According to DFT-PBEsol, OsRu3As8 [C2/m] has an effective mass of electrons of 0.73 mₑ.

According to rSCAN, Al₂PAs [#160] has an effective mass of electrons of 0.32 mₑ.

At the DFT-PBE level, Al₈P₇As [#160] (biaxially strained by -0.75% in the (0001) plane) shows an effective mass of electrons of 0.33 mₑ.

At the SCAN level, Al₂Ga₂P₃As [#38] (applied [001]–[010] shear of +5.4%) (remark: doubtful: the result may have an error that comes from the set-up or the analysis) shows an effective mass of electrons of 0.35 mₑ.

According to DFT-PBE, rocksalt strontium monotelluride [#225] has an effective mass of electrons of 0.32 mₑ.

At the DFT-PBEsol level, AlIn₂Sc₂N₅ [#160] (biaxially strained by +1.6% in the (0001) plane) shows an effective mass of electrons of 0.40 mₑ.

According to DFT-PBEsol, Sc₂GaBN₄ [#6] has an effective mass of electrons of 0.79 mₑ.

According to rev-vdW-DF2, WMoSTe3 [P3m1] (-2% uniaxial strain along [11-20]) (remark: doubtful) has an effective mass of electrons of 0.49 mₑ.

According to mBJ, rutile GeO2 [P42/mnm] (at 4.5 GPa) has an effective mass of electrons of 0.30 mₑ.

At the rSCAN level, ScYB₂N₄ [#8] (remark: doubtful) shows an effective mass of electrons of 0.93 mₑ.

At the DFT-PBE level, Ti₂HfPb₃O₉ [#123] shows an effective mass of electrons of 0.76 mₑ.

At the DFT-PBEsol level, MoBiLiO₆ [#74] shows an effective mass of electrons of 1.07 mₑ.

At the DFT-PBE level, Al₄PAs₃ [#121] shows an effective mass of electrons of 0.31 mₑ.

At the DFT-r2SCAN level, Al₂Ga₃N₅ [#160] (biaxially strained by -0.75% in the (0001) plane) shows an effective mass of electrons of 0.24 mₑ.

At the DFT-PBEsol level, HfO2 [P3121] (+3% shear strain between [11-20] and [1-100]) shows an effective mass of electrons of 0.62 mₑ.

According to DFT-PBE, Ga₄InN₅ [#160] (applied [11-20]–[1-100] shear of +4.5%) has an effective mass of electrons of 0.09 mₑ.

At the DFT-r2SCAN level, GeSi₂ [#164] ((0001) in-plane biaxial strain of +2%, no out-of-plane cell relaxation) shows an effective mass of electrons of 0.28 mₑ.

At the DFT-r2SCAN level, GeTi3O8 [P312] (remark: doubtful: the cells may differ in a second way, such as a distortion that only some of them made, so their differences needn't come from the stated change) shows an effective mass of electrons of 1.63 mₑ.

At the DFT-PBE level, Ga₂BaSi₂O₈ [#147] shows an effective mass of electrons of 0.46 mₑ.

At the mBJ level, MgCdTe₂ [#156] shows an effective mass of electrons of 0.19 mₑ.

According to DFT-PBE, GeSi₂O₆ [#21] ((001) in-plane biaxial strain of -1.5%, no out-of-plane cell relaxation) has an effective mass of electrons of 0.55 mₑ.

According to DFT-r2SCAN, Sn₂HfSiO₈ [#156] has an effective mass of electrons of 0.70 mₑ.

At the DFT-PBE level, VNb₂TaO₁₀ [#6] (external pressure of 1.5 GPa) shows an effective mass of electrons of 1.38 mₑ.

According to DFT-PBEsol, LuYO₃ [#156] (biaxially strained by -3% in the (0001) plane) has an effective mass of electrons of 0.48 mₑ.

At the DFT-PBEsol level, HfZr3Se8 [P-4m2] shows an effective mass of electrons of 0.52 mₑ.

At the TPSS level, Zr₃La₄O₁₂ [#148] shows an effective mass of electrons of 1.58 mₑ.

At the DFT-PBE level, SrPbTi2O6 [P4/mmm] (+2% biaxial strain in the (001) plane, other dimensions held) (remark: doubtful) shows an effective mass of electrons of 0.68 mₑ.

According to DFT-r2SCAN, CdHfO3 [C2/m] has an effective mass of electrons of 0.42 mₑ.

According to DFT-PBEsol, SiO₂ (silicon(IV) oxide) [#9] has an effective mass of electrons of 0.55 mₑ. In experiments on SiO2 (amorphous), the electron mass is 0.5 m_e (film, tunnelling effective mass, thermally grown thin oxide, Fowler-Nordheim tunnelling).

According to DFT-r2SCAN, calcite-type gallium orthoborate [#167] (biaxially strained by +3% in the (10-10) plane) has an effective mass of electrons of 0.53 mₑ.

At the GLLB-SC level, Zn3S2Te [P3m1] shows an effective mass of electrons of 0.18 mₑ.

At the DFT (LDA) level, Sn₅MgO₆ [#99] shows an effective mass of electrons of 0.40 mₑ.